DFT results

Crystal	Space group	Theory	Remark	Theoretical band gap [eV]	measured
Cs₂NaLuAs₂	Ibam, no. 72	r2SCAN+rVV10	-	1.59	-
Al(SO₄)F	C2/c, no. 15	DFT-HSE06	-	8.41	-
C10H9Cl2N3Zn	P-1	DFT-HSE06	-	3.89	-
double perovskite Sr₂ScSbO₆	P2₁/c, no. 14	GW (G0W0@r2SCAN)	-	6.56	-
Cs₂SnAs₂Te₆	P3̄, no. 147	r2SCAN+rVV10	-	0.50	-
Mg₃Al₂N₄	C2/c, no. 15	DFT-HSE06	-	4.10	-
ScCo₂SiB	I4mm, no. 107	DFT-HSE06	-	0.00	-
CaAmV2O8	I-4m2	DFT-HSE06	-	2.18	-
CaPd₆Bi₄	P6̄m2, no. 187	DFT-r2SCAN	-	0.00	-
Li₄OsH₆	R3̄c, no. 167	GW (G0W0@r2SCAN)	-	4.68	-
Rb₃KMg₂H₈	P3̄m1, no. 164	DFT-HSE06	-	4.94	-
TbB₃O₆	Pbcn, no. 60	DFT-HSE06	4f levels left out	7.22	-
BiPtS	P2₁3, no. 198	DFT-HSE06	-	0.00	-
Cs2UMo3O12	P2/c	DFT-HSE06	-	0.84	-
In2O3	R-3	DFT-HSE06	-	2.74	In2O3 (bixbyite, Ia-3): band gap = 2.9 eV
Na4PmTb3Te8	R-3m	DFT-HSE06	4f levels left out	1.73	-
HgIn₂UI₆	P1, no. 1	DFT-HSE06	-	1.65	-
CaV3O5	P21/m	DFT-HSE06	-	1.37	-
BaSe₂	C2/m, no. 12	DFT-HSE06	-	1.46	-
LiCeZnAs₂	P3m1, no. 156	DFT-HSE06	-	1.11	-
MgV₄O₄(PO₄)₄	P1̄, no. 2	DFT-HSE06	-	1.66	-
Y₆Ir₅	Immm, no. 71	DFT-r2SCAN	-	0.00	-
EuNH	Pnma	DFT-r2SCAN	-	0.00	-
NbV₃Sn₂C₂	P3m1, no. 156	DFT-r2SCAN	-	0.00	-
C₉H₁₀N₄O	P1̄, no. 2	r2SCAN+rVV10	-	3.70	-
ScCoGe	P6̄2m, no. 189	DFT-r2SCAN	-	0.00	-
CsKCaBr₄	I4mm, no. 107	DFT-HSE06	-	5.37	-
FeNi₆Sb	P4/mmm, no. 123	DFT-r2SCAN	-	0.00	-
Sc₄CP	C2/c, no. 15	DFT-r2SCAN	-	0.00	-
Cs2RbNbBr8	P2/m	DFT-HSE06	-	1.12	-
C₁₄H₁₉N₃O₃	P1̄, no. 2	r2SCAN+rVV10	-	3.06	-
K₂PuI₄Cl₂	C2/m, no. 12	DFT-HSE06	-	1.43	-